Computed values

## reaction GaH2F(g) → GaHF(g) + H(g)
B2GP-PLYP-D3(BJ)//ωB97X-D3(BJ) results
remark: not checked against measurements
bond dissociation energy at 0 K: 3.27 eV

## reaction InClBr(g) → InCl(g) + Br(g)
CCSD(T)//ωB97X-D3(BJ) results
remark: not checked against measurements
bond dissociation energy at 0 K: 1.29 eV

## reaction CHI3(g) → CHI2(g) + I(g)
r2SCAN-D4//ωB97X-D3(BJ) results
remark: not checked against measurements
bond dissociation energy at 0 K: 1.69 eV

## reaction PtF2(g) → PtF(g) + F(g)
ωB97M-V//ωB97X-D3(BJ) results
remark: not checked against measurements
bond dissociation energy at 0 K: 4.37 eV